DFT results

| compound | case | functional | remark | nuclear quadrupole coupling constant C_Q of ⁶⁷Zn [MHz] | quadrupole asymmetry parameter η |
|---|---|---|---|---|---|
| amorphous Ga-Zn-O with Ga:Zn = 1:5 | Zn atom (with a share of the trapped electrons; neighbours O at 1.99, 2.00 and 2.12 Å; nearest metal Ga at 2.43 Å; 2.71 Å from the defect) at interstitial H (charge -1; as a hydroxyl; nearest metals Zn at 2.4 Å, Zn at 2.6 Å, Zn at 2.7 Å, Zn at 2.7 Å and Zn at 2.7 Å) | LAK on r2SCAN geometries | such values missed their lab check; a learned potential made the glass; metals trap two of the electrons, and in HSE06 such forms are almost never as stable as charge +1; includes a lasting rearrangement of the glass | -22.2 | 0.81 |
| amorphous In-Zn-O with In:Zn = 1:5 | Zn atom (bonded to 4 O; 3.96 Å from the defect) at an O vacancy (charge +2; the missing O was bonded to 3 In and 1 Zn; nearest metals In at 2.3 Å, In at 2.4 Å, In at 2.7 Å, Zn at 2.8 Å and Zn at 3.2 Å) | r2SCAN | such values missed their lab check; a learned potential made the glass | 42.0 | 0.65 |